First-principles data

Formula	Space group	Theory	Remark	Formation energy [eV per atom]
Zr2Ir3Ni3	Pmmm	HSE	-	-0.63
TiNb4C4	I4/m	rev-vdW-DF2	doubtful: it includes the strain energy of another functional's geometry	-0.73